Q: What does HSEsol+SOC give for the (1 0 0) orthorhombic SnCdPbTe3 surface [Imm2, orthorhombic] (6.6 Å film) (remark: doubtful)?
A: The near-Fermi-level density of states (DOS, window half-width ≈ 0.2 eV) is 0.281 states/eV per atom.

Q: What does hybrid DFT (HSE06) give for neutral antisite magnesium on the gallium sublattice (Mg_{Ga}) in trigonal Ga2PdY3Mg3 [P31m, trigonal] (27-atom cell)?
A: The near-Fermi-level density of states (DOS, window half-width ≈ 0.4 eV) is 0.575 states/eV per atom.

Task: estimate the hybrid DFT (HSE06) result for neutral antisite tantalum on the molybdenum sublattice (Ta_{Mo}) in a sheet of MoTaSe4 (36-atom cell).
Answer: near-Fermi-level density of states (DOS, window half-width ≈ 0.4 eV) 0.291 states/eV per atom

Q: What does TPSSh give for cobalt substituting for zinc (Co_{Zn}) in kesterite ZnCu2GeTe4 (1 in 4)?
A: The theoretical largest eigenvalue gap in the neighborhood of the Fermi level is 0.339 eV, the theoretical energy gap between occupied and unoccupied states is 0.339 eV, the total spin magnetic moment of the cell is 3 μ_B and the maximum local spin moment is 2.248 μ_B.

Task: estimate the PET-OMat-S (machine-learned potential) result for silicon substituting for indium (Si_{In}) in tetragonal InSc3N4 [I4/mmm, tetragonal] (1 in 4).
Answer: substitution energy E_sub -0.7 eV

Task: estimate the DFT (PBEsol) result for trigonal OsFeSrO6 [P312, trigonal] (remark: doubtful).
Answer: mass density 6.097 g/cm³, mean nearest-neighbour distance 1.941 Å, a-axis lattice constant 5.078 Å, unit cell dimension c 5.240 Å, average bond length from Os to its 6 closest atoms 1.917 Å and average bond length from Fe to its 6 closest atoms 1.863 Å

Q: What does DFT (r2SCAN) give for orthorhombic RhY3 [Pnma, orthorhombic]?
A: The near-Fermi-level density of states (DOS, window half-width ≈ 0.4 eV) is 1.048 states/eV per atom.

Q: What does SOGGA give for lutetium substituting for tantalum (Lu_{Ta}) in beta-TaNO (6.25% Lu) (remark: doubtful: the moment doesn't fit the electron count, so bands are partly filled on this k-mesh)?
A: The theoretical largest eigenvalue gap in the neighborhood of the Fermi level is 1.690 eV and the theoretical energy gap between occupied and unoccupied states is 0.000 eV.
In experiments on undoped TaNO (P21/c), the band gap is 2.4 eV.

Task: estimate the MACE-MPA-0 (machine-learned potential) result for a neutral vacant arsenic site (Va_{As}) (site 3 of 4) in monoclinic Al3PAs2 [Pm, monoclinic] (48-atom cell, from the pure elements).
Answer: E_f 3.4 eV

Q: What does DFT (r2SCAN) give for a neutral vacant lanthanum site (Va_{La}) in rhombohedral LaLuO3 (lanthanum lutetium oxide) [R-3, rhombohedral] (30-atom cell)?
A: The theoretical largest eigenvalue gap in the neighborhood of the Fermi level is 4.191 eV and the theoretical energy gap between occupied and unoccupied states is 0.000 eV.
Experiment gives undoped LaLuO3 (perovskite, Pnma) an optical gap of 5.6 eV.

Task: estimate the PBEsol+D3(BJ) result for a neutral vacant indium site (Va_{In}) (5-fold site) in orthorhombic AlIn5As3Sb3 [Amm2, orthorhombic] (24-atom cell, from the pure elements) (remark: doubtful: it includes the strain energy of another functional's geometry).
Answer: E_f 0.9 eV

Task: estimate the DFT (PBEsol) result for lithium substituting for germanium (Li_{Ge}) in orthorhombic GeCu2O4 [Fddd, orthorhombic] (1 in 4) (remark: not the ground state).
Answer: a-axis lattice constant 7.829 Å, lattice constant b 7.750 Å, unit cell dimension c 10.06 Å, average distance from the dopant site to its 4 nearest neighbors 2.010 Å and change in average atomic volume -0.564 %